Simulation summary

compound & space group & system & functional & remark & result \\
\hline
CoSi2 & Fm-3m & jump of one host Si atom into a neighboring Si vacancy, 2.66 Å jump with fractional vector 0, 0, 0.5 & RPBE & not checked against measurements; may depend on the cell's size & energy barrier E_b 1.60 eV \\
non-crystalline In–Ga–Zn oxide with [In]:[Ga]:[Zn] = 1:1:4 & - & O atom (bonded to 4 Zn; 3.29 Å from the defect) at interstitial H (charge +1; as a hydroxyl; nearest metals Zn at 2.5 Å, Zn at 2.5 Å, Zn at 2.6 Å, Zn at 2.7 Å and Ga at 3.2 Å) & LAK on r2SCAN geometries & such values missed their lab check; a learned potential made the glass & ¹⁷O C_Q -1.38 MHz \\
reaction cyclo[C(CH3)(O)CHCHCHCH]* → (MeCp)* + O* on Ru(0001) & - & - & harmonic transition-state theory on rev-vdW-DF2 & this method missed its lab check on barriers & log10(k_1/s⁻¹), forward step, T = 200 °C 11.5; log10(k_1/s⁻¹), forward step, T = 300 °C 11.7; log10(k_1/s⁻¹), forward step, T = 400 °C 11.9; common logarithm of the rate constant of the back reaction in s⁻¹ per site, at 300 °C and unit coverages -1.6 \\
reaction HCl + V(O)(OH)2(OV(O)(OH)2) → V(O)Cl(OH)2 + V(O)(OH)3 in aqueous solution & - & undissociated molecules at 1 mol/L in pure water, no explicit solvent & r2SCAN-D4/SMD//B3LYP-D4 & checked against only a few measurements & ΔG_rxn at 25 °C -17.3 kJ/mol \\
wurtzite AlN with Y on 8.33% of the cation sites & - & (0001) film at -1% biaxial strain, one quasi-random Al44Y4N48 cell & r2SCAN+rVV10 & this method missed its lab check & high-frequency dielectric constant perpendicular to the c axis 4.44; extraordinary component of the high-frequency dielectric tensor, E ∥ c 4.63 \\
amorphous phase of InGaZnO4 (3 K/ps quench) & - & O atom (bonded to 1 In, 1 Ga and 2 Zn; 2.62 Å from the defect) at an O vacancy (charge 0; the missing O was bonded to 2 Ga and 1 Zn; nearest metals Ga at 1.4 Å, Zn at 1.4 Å, Ga at 2.1 Å, Zn at 3.5 Å and Zn at 3.6 Å) & DFT (r2SCAN) & such values missed their lab check; a learned potential made the glass & ¹⁷O C_Q -3.41 MHz; EFG asymmetry parameter η 0.60 \\
W (bcc) sigma-5 (210)[001] symmetric tilt boundary containing Mo & - & one solute atom per 0.90 nm² & DFT (r2SCAN) & this method missed its lab check & E_seg,min (from a bulk W substitutional site, negative if bound) -0.23 eV \\
polar o-Hf0.5Zr0.5O2 with 6.25% of the cations replaced by Sc and 1.56% of the O sites left vacant as compensation & - & (001) film at +3% biaxial strain, one quasi-random Hf15Zr15Sc2O63 cell, single domain, axis 1 the long one and 3 along the polarization as counted from fluorite & DFT (LDA) & not checked against measurements & elastic stiffness constant C11 247 GPa; elastic stiffness constant C22 351 GPa; elastic stiffness constant C33 333 GPa; elastic stiffness constant C23 106 GPa; elastic stiffness constant C13 77 GPa; elastic stiffness constant C12 68 GPa \\
splitting of a free AlCl2(NH2) molecule into neutral AlCl(NH2) and Cl fragments & - & - & CCSD(T)//ωB97X-D3(BJ) & not checked against measurements & energy required to break the bond at T = 0 K 5.10 eV \\
gaseous SbHCl2 & - & name: dichlorohydridoantimony & ωB97X-D3(BJ) & - & harmonic vibrational wavenumber (mode 1 of 6, in increasing order) 129 cm^-1; harmonic vibrational wavenumber (mode 2 of 6, in increasing order) 377 cm^-1; harmonic vibrational wavenumber (mode 3 of 6, in increasing order) 392 cm^-1; harmonic vibrational wavenumber (mode 4 of 6, in increasing order) 656 cm^-1; harmonic vibrational wavenumber (mode 5 of 6, in increasing order) 663 cm^-1; harmonic vibrational wavenumber (mode 6 of 6, in increasing order) 2005 cm^-1 \\
perovskite SrTiO3 with 1 Sr replaced by Ca in a supercell of 8 formula units & - & stress-free, space group P1, pseudocubic axes a ≤ b ≤ c, single domain at 0 K and fixed strain & DFT-PBEsol & the same calculation in r2SCAN+rVV10 missed its lab check; functionals disagree on whether it's polar; seems to include a switch that may be irreversible; the cell is polar, so this may be a frozen ferroelectric's response; omits the quantum motion that keeps real SrTiO3 non-polar & c-axis large-signal dielectric constant κ for a ±1 MV/cm field swing 231; field-induced polarization at 1 MV/cm along c (stiffer field polarity) 17.53 μC cm⁻²; U_stored (1 MV/cm, E ∥ c, stiffer polarity) 6.26 J/cm³; field-induced polarisation along c at 1 MV/cm, softer sense 23.23 μC cm⁻²; stored energy density at 1 MV/cm along c (softer field polarity) 6.79 J/cm³ \\
R3m-structured InGaZnO4 with 7.7×10²⁰ Hf atoms per cubic centimeter in place of 6.25% of its Zn atoms & - & crystal with Ga and Zn in separate layers, periodic array of neutral dopants, at the undoped r2SCAN lattice, no spin-orbit coupling & DFT (r2SCAN) & not checked against measurements & Fermi energy measured from the bottom of the conduction band in the dopant-free host with as many added electrons and a uniform neutralizing background 1.423 eV \\
vapor-phase IrBr(CO)2 splitting into neutral IrBr(CO) and CO fragments & - & - & r2SCAN-D4//ωB97X-D3(BJ) & not checked against measurements; includes a large, rough spin-orbit shift & energy required to break the bond at T = 0 K 2.93 eV \\
HfZrO4 & P-1 & interstitial Na, an ordered alloy & hybrid DFT (HSE06) & this charge state isn't settled & closest sodium–oxygen distance, charge state -1 2.07 Å \\
amorphous In-Zn mixed oxide with a molar In-to-Zn ratio of 1:2 & - & O atom (bonded to 1 In and 3 Zn at 1.96 to 2.30 Å), defect-free, quenched sample 2 & HSE06 on r2SCAN geometries & such values missed their lab check; a learned potential made the glass & ¹⁷O C_Q 4.99 MHz \\
ferroelectric o-phase (Pca21) Hf0.5Zr0.5O2 (001) layer between two grounded W (110) contacts & - & 8 cation planes thick, ordered alloy, bcc W strained to fit the film, abrupt single-domain model, polarization counted from cubic fluorite, with 1/2 N added for each outermost cation at its top interface, polarized toward the top interface & r2SCAN+rVV10 & not checked against measurements; includes any change in the interface's reconstruction & uncorrected N incorporation energy at the stoichiometric interface, referenced to N2 at 0 K -2.25 eV per N added \\
hydroxylated monoclinic HfO2(-111), with 2.3 terminal OH and 2.3 bridging OH per nm² & - & band of the C-C stretch of CH bonded to two C (mixed with the bend of CH bonded to two C; skeletal bend at CH bonded to two C; the 3rd highest in wavenumber of 3 such; one mode per cell) at the reacting site after the step OH* + aniline → NHPh* + H2O, 1.3 nm² cell & rev-vdW-DF2 & the product may have lower forms & avg. bond length (stretching bonds) 1.397 Å \\
amorphous In-Ga-Zn oxide (In:Ga:Zn = 3:1:2) & - & In atom (bonded to 5 O and 1 H; to 6 O without the defect; 2.00 Å from the defect) at an O vacancy holding one H (charge -1; as H on metal; the missing O was bonded to 3 In; nearest metals In at 1.5 Å, In at 2.2 Å, Ga at 2.5 Å, In at 2.7 Å and In at 3.5 Å) & DFT (r2SCAN) & not checked against measurements; a learned potential made the glass; it may ionize in a larger cell; metals trap two of the electrons, and in HSE06 such forms are almost never as stable as charge +1; includes a lasting rearrangement of the glass; without the cell's charged background, about 0.2 eV higher per unit of positive charge; with the core hole its sign may differ & initial-state ΔBE(In 1s) vs. the In mean in the defect-free film -0.19 eV; defect-induced initial-state shift in the In 1s binding energy of the same atom 0.47 eV \\
gas-phase reaction Si(NHiPr)(OMe)3 → Si(NH2)(OMe)3 + propene & - & - & transition-state theory on CCSD(T)//PBE0-D3(BJ) & not checked against measurements & log10 of the high-pressure-limit rate constant in s⁻¹ at 200 °C -20.6; log10 of the high-pressure-limit rate constant in s⁻¹ at 300 °C -14.7; log10 of the high-pressure-limit rate constant in s⁻¹ at 400 °C -10.5 \\
one additional C atom incorporated in an amorphous Ta2N matrix & - & mean over cells, no tunneling & PBEsol + harmonic transition-state theory on rescaled r2SCAN geometries and vibrations & not checked against measurements; an unconverged hop may be higher; for H in metallic glasses such barriers are mostly above the measured ones; a learned potential made the glass; may be off by several orders of magnitude & log₁₀[D(25 °C)/(m²/s)] -50.1; log₁₀[D(100 °C)/(m²/s)] -41.4; log₁₀[D(400 °C)/(m²/s)] -25.8 \\
aqueous equilibrium [Co(H2O)6]³⁺ + C2H4O7P2⁴⁻ ⇌ [Co(C2H4O7P2)(H2O)3]⁻ + 3 H2O & - & ligand, in any protonation state: 1-hydroxyethane-1,1-diphosphonate & LC-ωPBE-D3(BJ)/SMD//B3LYP-D4 with no outer waters & the same calculation in ωB97M-V/SMD missed its lab check; the method's mean absolute error on like measurements is 8.8 log units; a ligand is largely a radical, so the oxidation state is only formal & log stability constant (log₁₀ K) at 25 °C 61.3 \\
polar orthorhombic (Pca21) ZrO2 with Sc on 6.25% of the cation sites and Nb on 6.25% of the cation sites & - & stress-free, one quasi-random Zr28Sc2Nb2O64 cell & hybrid DFT (HSE06) & not checked against measurements & a-axis lattice parameter 5.260 Å; unit-cell dimension along the b axis 5.040 Å; unit-cell edge c 5.071 Å \\
Si0.75Ge0.25(001)-(2×1), clean surface & - & reaction GeH4(g) → GeH3* + H* (dissociative adsorption) at the two atoms of one dimer (bare Si and bare Si), 2.41 nm² cell & transition-state theory on rev-vdW-DF2//r2SCAN+rVV10 & r2SCAN+rVV10 missed its lab check on barriers; one random arrangement of the alloy & log10 k_ads→TS (k in s⁻¹) at 800 °C 10.2; log10 k_ads→TS (k in s⁻¹) at 1000 °C 10.5 \\
wurtzite aluminium nitride & #186 & Al vacancy neighboring the N vacancy, charge -2, atom: N with 3 Al at 1.78 to 1.80 Å, 2.1 Å from the defect & PBEsol ΔSCF on r2SCAN geometries & such values missed their lab check & N 1s binding energy shift with respect to the pristine bulk -2.50 eV \\